rhombohedral Sr2PtNiO6 in R-3, #148, Ba-for-Sr substitution (Ba_Sr), 1 in 6 by DFT-PBEsol -> a-axis lattice constant 5.567 Å, lattice parameter c 13.17 Å, average distance from the dopant site to its 9 nearest neighbors 2.745 Å, atomic volume change ΔΩ/Ω0 1.956 %
orthorhombic InBr2 in Pnna, #52, Ga-for-In substitution (Ga_In) (4-fold site), 1 in 16 by DFT (r2SCAN) -> a-axis lattice constant 7.959 Å, b 10.39 Å, lattice parameter c 10.51 Å, average distance from the dopant site to its 4 nearest neighbors 2.348 Å, atomic volume change ΔΩ/Ω0 -0.603 %
UPt5 in F-43m, Au substituting for Pt (6-fold site), 5% Au by DFT-PBEsol -> a-axis lattice constant 7.403 Å, average distance from the dopant site to its 6 nearest neighbors 2.632 Å, atomic volume change ΔΩ/Ω0 0.594 %
rhombohedral RuRh2Co in R-3m, #166 by DFT-PBEsol -> a-axis lattice constant 2.639 Å, lattice parameter c 25.54 Å, calculated density 11.83 g/cc, mean nearest-neighbor separation 2.590 Å, minimum atomic pair distance r_min 2.574 Å
cubic VCr4Al in F-43m, #216, W-for-Cr substitution (W_Cr), 1 in 16 by DFT (r2SCAN) -> a-axis lattice constant 6.723 Å, average distance from the dopant site to its 6 nearest neighbors 2.447 Å, atomic volume change ΔΩ/Ω0 2.151 %
monoclinic Ta3W3B4 in Cm, #8, Cl-for-B substitution (Cl_B) (site 1 of 3), 1 in 12 by DFT (r2SCAN) -> a-axis lattice constant 8.705 Å, b 8.625 Å, lattice parameter c 3.268 Å, average distance from the impurity site to its closest neighbour 2.397 Å, atomic volume change ΔΩ/Ω0 2.427 %
orthorhombic B3Si in Imma, #74, Fe-for-B substitution (Fe_B) (site 2 of 4), 1 in 48 by DFT (r2SCAN) -> a-axis lattice constant 8.317 Å, b 12.70 Å, lattice parameter c 6.223 Å, average distance from the dopant site to its 6 nearest neighbors 2.019 Å, atomic volume change ΔΩ/Ω0 0.837 %
orthorhombic SrFe2In3 in Cmcm, #63 by DFT (r2SCAN) (remark: not the ground state) -> a-axis lattice constant 10.99 Å, b 9.119 Å, lattice parameter c 5.462 Å
monoclinic NbMo3S3Se5 in Cm, #8, Bi-for-Se substitution (Bi_Se) (site 3 of 5), 1 in 10 by r²SCAN+D3(BJ) -> a-axis lattice constant 26.24 Å, b 3.297 Å, lattice parameter c 5.722 Å, average distance from the dopant site to its 3 nearest neighbors 2.891 Å, atomic volume change ΔΩ/Ω0 1.203 %
orthorhombic Ta7Mo in Pmmm, #47, W-for-Ta substitution (W_Ta) (site 4 of 5), 1 in 28 by DFT (r2SCAN) -> a-axis lattice constant 3.280 Å, b 4.641 Å, lattice parameter c 9.268 Å, average distance from the dopant site to its 14 nearest neighbors 3.015 Å, atomic volume change ΔΩ/Ω0 -0.452 %
tetragonal Ni2GeO4 in I4_1/amd, #141, Pt-for-Ni substitution (Pt_Ni), 1 in 8 by DFT (r2SCAN) -> a-axis lattice constant 5.913 Å, lattice parameter c 8.214 Å, average distance from the dopant site to its 6 nearest neighbors 2.223 Å, atomic volume change ΔΩ/Ω0 3.115 %
hexagonal Mg3Y3CuGe2 in P-62m, #189 by DFT (r2SCAN) -> a-axis lattice constant 7.220 Å, lattice parameter c 4.282 Å, calculated density 4.711 g/cc, mean nearest-neighbor separation 2.844 Å, minimum atomic pair distance r_min 2.758 Å
hexagonal CsRbLa2O4 in P-6m2, #187 by hybrid DFT (HSE06) -> a-axis lattice constant 3.743 Å, lattice parameter c 13.45 Å, calculated density 5.699 g/cc, mean nearest-neighbor separation 2.615 Å, minimum atomic pair distance r_min 2.462 Å
KNbO3 in Amm2 by hybrid DFT (HSE06) -> a-axis lattice constant 3.945 Å, b 5.720 Å, lattice parameter c 5.755 Å [experiment: a = 4.007 Å (perovskite, on the paper's own axes)]
monoclinic In5P3As2 in C2, #5, Zn-for-In substitution (Zn_In) (site 3 of 3), 1 in 20 by DFT (r2SCAN) -> a-axis lattice constant 13.32 Å, b 5.957 Å, lattice parameter c 9.419 Å, average distance from the dopant site to its 4 nearest neighbors 2.421 Å, atomic volume change ΔΩ/Ω0 -1.308 %
triclinic Y6P3TeSe2 in P-1, #2, Cl-for-P substitution (Cl_P) (site 2 of 2), 1 in 9 by DFT (r2SCAN) -> a-axis lattice constant 4.065 Å, b 8.269 Å, lattice parameter c 9.199 Å, average distance from the dopant site to its 6 nearest neighbors 2.996 Å, atomic volume change ΔΩ/Ω0 0.102 %